First-principles data

Q: What does mBEEF give for CN2Nb2Zr (No. 164)?
A: The density of electronic states g(E) within roughly 0.4 eV on either side of the Fermi level is 0.376 states/eV per atom.

Task: estimate the PBEsol result for Au-site Sn (SnAu) in AuCuO2 (No. 98) (1 of 8 replaced).
Answer: ΔE_sub -2.2 eV

Q: What does HSE06 give for Al4La3 (No. 71)?
A: The transverse acoustic velocity vT in polycrystalline form is 2.709 km s⁻¹ and the elastic Debye temperature θD is 294.1 K.

Q: What does optB88-vdW give for neutral Zn on the Te site (ZnTe) (site 3 of 3) in Cd3Te5Zn2 (No. 119) (30-atom supercell, elemental reference states) (remark: doubtful: it includes the strain energy of another functional's geometry)?
A: The E_form is 2.5 eV.

Q: What does r2SCAN give for Mn-site Sb (SbMn) (next to 8 Mn) in Heusler-type trimanganese silicide (1 of 24 replaced) (remark: doubtful)?
A: The density of electronic states g(E) within roughly 0.4 eV on either side of the Fermi level is 0.552 states/eV per atom, the spin polarization near EF is 97.50 %, the total magnetization of the cell is 6 μ_B and the highest spin moment of any atom is 3.203 μ_B.

Task: estimate the HSE06 result for the (001) facet of Cs2PuO2Cl4 (dicesium plutonyl tetrachloride) (No. 12) (film thickness 17.7 Å).
Answer: total magnetic moment per atom 0.2 Bohr magnetons per atom

Task: estimate the r2SCAN+SOC result for the (110) surface of Sc5Ru4Au (P4/mmm) (9.1 Å film) (remark: doubtful: it includes the strain energy of another functional's geometry).
Answer: surface energy σ 1.9 J/m²

Q: What does r2SCAN give for the (110) facet of Co5Hf4Zr (No. 123) (film thickness 8.8 Å) (remark: doubtful)?
A: The WF is 4.0 eV.

Q: What does r2SCAN give for NbPSc (No. 62)?
A: The density of electronic states g(E) within roughly 0.4 eV on either side of the Fermi level is 0.445 states/eV per atom.

Task: estimate the SevenNet-l3i5+D3(BJ) (machine-learned potential) result for AgClCoCs2I5 (No. 8).
Answer: Voigt–Reuss–Hill shear modulus 4.74 GPa, E_Hill 12.72 GPa, maximum phonon frequency at Γ (simulation cell) 197.1 cm⁻¹, enthalpy of mixing ΔH_mix from the P-3m1 end members Cs2AgCoCl6 and Cs2AgCoI6 8.370 meV per atom, Poisson's ratio νH in the Hill approximation 0.342 and polycrystalline longitudinal sound velocity 1.982 km s⁻¹

Q: What does PBEsol give for Cl2I2In2RbTl (No. 10)?
A: The density is 4.584 g/cc, the average nearest-neighbor distance is 3.325 Å, the unit cell dimension a is 8.209 Å, the b-axis lattice constant is 4.776 Å, the cell length c is 8.224 Å and the conventional unit-cell parameter β is 108.5 degrees.

Task: estimate the BLYP result for the (001) facet of scheelite-type IO4Rb (film thickness 9.7 Å) (remark: doubtful: it includes the strain energy of another functional's geometry).
Answer: surface energy σ 0.1 J/m²